HSE06 with spin–orbit coupling gives n-type carriers in PdTeI2 (P-1) a Seebeck coefficient S at T = 300 K and doping concentration 1e+18 cm⁻³ of -459 uV/K, a Seebeck coefficient S at T = 300 K and doping concentration 1e+19 cm⁻³ of -265 uV/K, a Seebeck coefficient S at T = 300 K and doping concentration 1e+20 cm⁻³ of -99 uV/K and a Seebeck coefficient S at T = 300 K and doping concentration 1e+21 cm⁻³ of -43 uV/K.
r2SCAN and r2SCAN+rVV10 gives AlBiSe3 (Ama2) a static dielectric constant κ of 15.3.
HSE06 with spin–orbit coupling gives Bi2Mg2Sr (P-3m1) an undoped electrical conductivity over relaxation time along the a axis at 300 K of 5.2e-05 ×10¹⁸ per Ω m s, an undoped electrical conductivity over relaxation time along the a axis at 600 K of 0.020 ×10¹⁸ per Ω m s, an undoped electrical conductivity over relaxation time along the a axis at 900 K of 0.25 ×10¹⁸ per Ω m s, an intrinsic c-axis conductivity per unit relaxation time (σc/τ) at T = 300 K of 5.7e-05 ×10¹⁸ per Ω m s, an intrinsic c-axis conductivity per unit relaxation time (σc/τ) at T = 600 K of 0.015 ×10¹⁸ per Ω m s and an intrinsic c-axis conductivity per unit relaxation time (σc/τ) at T = 900 K of 0.16 ×10¹⁸ per Ω m s.
r2SCAN with spin–orbit coupling predicts that p-type carriers in H-lanthanum orthoborate (P21/m) has a Seebeck coefficient S at T = 600 K and doping concentration 1e+18 cm⁻³ of 667 uV/K, a Seebeck coefficient S at T = 600 K and doping concentration 1e+19 cm⁻³ of 469 uV/K, a Seebeck coefficient S at T = 600 K and doping concentration 1e+20 cm⁻³ of 274 uV/K and a Seebeck coefficient S at T = 600 K and doping concentration 1e+21 cm⁻³ of 108 uV/K.